Computed values

harmonic transition-state theory on r2SCAN+rVV10//rev-vdW-DF2 gives the reaction Si3H8* → SiH3SiH2* + SiH3* on Si-terminated tetragonal MoSi2(112) precovered with 9.7 CO per nm² (periodic surface cell of 1.24 square nanometres) (remark: the same calculation in rev-vdW-DF2 missed its lab check on clean surfaces' barriers; the layer has a lower arrangement that the search missed; the surface itself rearranges; counts from the reactant's rearranged layer; may include a further rebuilding of the surface; only an estimate, as no saddle converged) a log10(s_r) at 300 °C, with s_r the reactive sticking coefficient without blocking by the layer of -24.4.

HSE06 hybrid DFT predicts that the Ti-vacancy pair (Ti_Si–V_N) in β-N4Si3 in P6_3/m, No. 176 (N sublattice position coordinated by 3 Si atoms, mean separation 1.74 Å, total spin magnetization 0 μB (charge state -1), 1 μB (charge state -2), metastable state of the -1 defect) (remark: such values missed their lab check) has an E_rel (q = -1, from the q = -2 geometry) of 0.61 eV, a S_HR in charge state -1, from the geometry of charge state -2 of 8.0, an effective vibrational energy ħΩ of the charge -1 state along the -1/-2 configuration coordinate of 64 meV, an E_rel (q = -2, from the q = -1 geometry) of 0.60 eV, a S_HR in charge state -2, from the geometry of charge state -1 of 8.0 and an effective vibrational energy ħΩ of the charge -2 state along the -1/-2 configuration coordinate of 61 meV.

RPBE gives grain boundary diffusion of Ti along the Σ5 (210)[001] symmetric tilt grain boundary in fcc Cu (remark: the same calculation in r2SCAN missed its lab check) an energy barrier for migration along [001] of the pair formed by Ti on a Cu site and a Cu vacancy of 0.80 eV, an E_m of the Ti interstitial/interstitialcy along [001] of 1.21 eV and an E_m of the Ti interstitial/interstitialcy along [1-20] of 1.21 eV.

r2SCAN meta-GGA gives an extra Sb atom in amorphous Ru50Ta50 (relaxed from the largest voids, mean over sites) (remark: a learned potential made the glass) a Bader charge of Sb at its equilibrium site of -0.26 e, a Bader volume of Sb at its equilibrium site of 19.6 Å^3, a magnetic moment of Sb at rest of 0 μB and a minimum interatomic distance to Sb at its resting site of 2.63 Å.

HSE06-D3(BJ)//r2SCAN+rVV10 predicts that the reaction O-H* + InMe2(dmp) → O-InMe(dmp)* + CH4 (first ligand exchange; dmp = 3-dimethylaminopropyl) on hydroxylated (111) surface of bixbyite-type In2O3, bearing 3.4 bridging OH groups per square nanometre (1.78 nm² simulation cell) (remark: not checked against measurements) has a reaction energy ΔE, separated reactants → separated products of -1.63 eV, a best-site reaction energy including product desorption, from separated reactants to separated products (best of the sites found) of -2.23 eV, a ΔE_rxn from the separated reactants to the adsorbed products, prior to desorption of -1.90 eV and a product desorption energy of 0.27 eV.

ωB97M-V/SMD//B3LYP-D4 predicts that the first intermediate in the aqueous cleavage of the Si-N bond of Si(NHSiH3)3-NH2 (a cluster model of silicon nitride) by HO2⁻ (keeping its O-O bond) (3 further explicit waters, etchant at 1 mol/L, associative path; at this point: adduct) has a WBI(Si–O, new bond) of 0.38.

RPBE//r2SCAN+rVV10 predicts that the reaction TiCl4 → TiCl3* + Cl* (dissociative adsorption) on bare GaN(10-10) (computational cell spanning 0.99 nm^2) (remark: not checked against measurements; other bonds change too) has a product energy relative to the isolated reactants of -1.55 eV.

r2SCAN+rVV10 gives the Ru/o-Hf0.5Zr0.5O2/Ru stack in short circuit ((111)-oriented Pca2_1 film, (0001)-oriented metal) (6 cation planes thick, ordered alloy, hcp Ru strained to fit the film, abrupt single-domain model, polarization counted from cubic fluorite, with Ta in place of the metal of the electrode's first plane at its top interface, polarized toward the top interface, at the interface that the polarization points toward) (remark: not checked against measurements; the film became distorted at an interface) an areal density of Hf(film)–Ta(electrode) contacts of 17.7 per nm², a minimum d(Hf–Ta) across the interface (film Hf, electrode Ta) of 2.99 Å and an average contact length d_avg from hafnium in the film to tantalum in the electrode of 3.35 Å.